Calculated properties

According to r2SCAN meta-GGA, Sr2NiGe2 in C2/m has an EFG V_zz (Ni) of -0.97 ×10²¹ V/m², an asymmetry parameter η of the Ni EFG tensor of 0.62, a Ni quadrupolar coupling constant C_Q (absolute value) of 3.78 MHz and a max. NQR freq. (Ni) of 2.01 MHz.